We ran HSE06 on BaGa4Te7 (space group Pmn21, no. 31) and found that its calculated smallest direct gap is 1.84 eV.
We ran r²SCAN on NiSi3P4 (space group Cm, no. 8) and found that its calculated smallest direct gap is 0.54 eV.
We ran HSE06 on BaNbO2N (space group Pmc21, no. 26) and found that its calculated smallest direct gap is 2.78 eV.
We ran HSE06 on Cs2Cr3Te4 (space group C2/c, no. 15) and found that its calculated smallest direct gap is 1.61 eV.
We ran r²SCAN on LiGaTi2O6 (space group P1, no. 1) and found that its calculated smallest direct gap is 3.43 eV.
When AlNb3O6 (space group P6322, no. 182) is calculated with HSE06, the calculated smallest direct gap is 2.30 eV.
When Hf2Pt2InSb (space group I-42d, no. 122) is calculated with HSE06, the calculated smallest direct gap is 1.18 eV.
We ran HSE06 on Sr3UO6 (space group P21/c, no. 14) and found that its calculated smallest direct gap is 4.17 eV.
We ran HSE06 on Th2GeO6 (space group Ccce, no. 68) and found that its calculated smallest direct gap is 6.15 eV, its crystal density is 8.82 g/cc and its signed distance to the hull of all other phases (positive above) is 33 meV per atom.
When Li3Sm3Te2O12 (space group Ia-3d) is calculated with r2SCANh (remark: 4f levels left out), the calculated smallest direct gap is 5.24 eV.
When Na2Pb2Te3 (space group R-3m) is calculated with HSE06, the calculated smallest direct gap is 1.73 eV and the calculated band gap in the presence of spin-orbit coupling is 0.95 eV.
When Ag7AsSe2S4 (space group P213, no. 198) is calculated with HSE06, the calculated smallest direct gap is 1.31 eV.
When PbGa2O5 (space group P21/c, no. 14) is calculated with HSE06, the calculated smallest direct gap is 2.29 eV, the crystal density is 6.98 g/cc and the signed distance to the hull of all other phases (positive above) is 75 meV per atom.
We ran HSE06 on Cs2Ni2O3 (space group C2/m, no. 12) and found that its calculated smallest direct gap is 2.75 eV, its calculated band gap in the presence of spin-orbit coupling is 2.74 eV, its crystal density is 3.92 g/cc and its signed distance to the hull of all other phases (positive above) is 143 meV per atom.
When PbBi2MgTi2O9 (space group P3c1, no. 158) is calculated with HSE06, the calculated smallest direct gap is 4.10 eV, the calculated band gap in the presence of spin-orbit coupling is 3.72 eV, the crystal density is 7.82 g/cc and the signed distance to the hull of all other phases (positive above) is 32 meV per atom.
We ran HSE06 on rock-salt CrN and found that its calculated smallest direct gap is 1.87 eV.
When Li2Pb2O3 (space group I213, no. 199) is calculated with HSE06, the calculated smallest direct gap is 2.24 eV, the calculated band gap in the presence of spin-orbit coupling is 1.69 eV, the crystal density is 6.89 g/cc and the signed distance to the hull of all other phases (positive above) is 218 meV per atom.
When CaMg2Bi2 (space group P-3m1, no. 164) is calculated with HSE06, the calculated smallest direct gap is 1.06 eV, the calculated band gap in the presence of spin-orbit coupling is 0.45 eV, the crystal density is 5.59 g/cc and the signed distance to the hull of all other phases (positive above) is -88 meV per atom. Experimentally, CaMg2Bi2 (P-3m1) has a density of 5.8 g/cm³ (Al2CaSi2 type, direct density measurement).
When BaPbLa2Ga2O8 (space group P21, no. 4) is calculated with HSE06, the calculated smallest direct gap is 4.94 eV and the calculated band gap in the presence of spin-orbit coupling is 4.42 eV.
When CsHgAlSe3 (space group P21/c, no. 14) is calculated with HSE06, the calculated smallest direct gap is 2.94 eV.
When Ag2TiS3 (space group P31m, no. 157) is calculated with HSE06, the calculated smallest direct gap is 1.51 eV.
When NdPO4 (space group I41/amd, no. 141) is calculated with HSE06 (remark: 4f levels left out), the calculated smallest direct gap is 7.50 eV.
When Sc2Ti3Ni4CuSn4Sb (space group Imm2) is calculated with HSE06, the calculated smallest direct gap is 0.56 eV.
When Sr2BiCoTi2O9 (space group P3c1, no. 158) is calculated with HSE06, the calculated smallest direct gap is 4.00 eV and the calculated band gap in the presence of spin-orbit coupling is 3.82 eV.
We ran r2SCANh on K2W2O7 (space group P21/c) and found that its calculated smallest direct gap is 4.31 eV, its calculated band gap in the presence of spin-orbit coupling is 3.67 eV, its crystal density is 5.81 g/cc and its signed distance to the hull of all other phases (positive above) is -21 meV per atom.
We ran HSE06 on TeI2 (space group Pnnm, no. 58) and found that its calculated smallest direct gap is 1.31 eV.
We ran HSE06 on LaYNb2O2N4 (space group Pmc21, no. 26) and found that its calculated smallest direct gap is 2.47 eV, its calculated band gap in the presence of spin-orbit coupling is 2.26 eV, its crystal density is 6.53 g/cc and its signed distance to the hull of all other phases (positive above) is 48 meV per atom.
When YMo2SbO9 (space group C2/c, no. 15) is calculated with HSE06, the calculated smallest direct gap is 4.27 eV.
When rhombohedral KNbO3 (space group R3m, no. 160) is calculated with HSE06, the calculated smallest direct gap is 4.49 eV.
We ran HSE06 on TlAuS (space group C2/m, no. 12) and found that its calculated smallest direct gap is 1.35 eV.
We ran HSE06 on PtSiS (space group Pbca, no. 61) and found that its calculated smallest direct gap is 2.06 eV.
We ran HSE06 on Ca2Al3O6 (space group P63mc, no. 186) and found that its calculated smallest direct gap is 1.99 eV, its crystal density is 2.10 g/cc and its signed distance to the hull of all other phases (positive above) is 108 meV per atom.